Calculated properties

| Crystal | System | Method | Remark | Em of the substitutional Au–Rh vacancy pair along [1̄01] [eV] | Em of the substitutional Au–Rh vacancy pair along [12̄1] [eV] | Activation energy for migration of the Au interstitial or interstitialcy along [1̄01] [eV] | Activation energy for migration of the Au interstitial or interstitialcy along [12̄1] [eV] |
|---|---|---|---|---|---|---|---|
| Au diffusion along the coincidence interface of Rh(111) with O-terminated α-quartz SiO2(0001) | matched at 13:4 surface cells, rotated by 13.9°, SiO2 strained by -1.5% and -1.5% | PBEsol | the same calculation in r2SCAN missed its lab check; an idealized interface | 2.67 | 2.67 | 2.34 | 2.34 |